DFT results

[a test of r2SCAN+U's magnetic order (no splitting calculated)] FeVO4 (iron vanadate) (#63): HSE06-calculated average altermagnetic (AM) splitting of opposite-spin bands = 0.000 eV
[r2SCAN] Li2HfO3 (C2/c): compression modulus = 114 GPa
[r2SCAN] Mo2O3 (molybdenum(III) oxide) (#167), (01-12) slab: γ_surf = 1.86 J/m^2
[HSE06 with spin-orbit coupling] K7P3 (R-3m): minimum direct gap minus fundamental gap from HSE06 with spin-orbit coupling = 0.00 eV, HSE06 energy gap without minus with spin-orbit interaction = 0.02 eV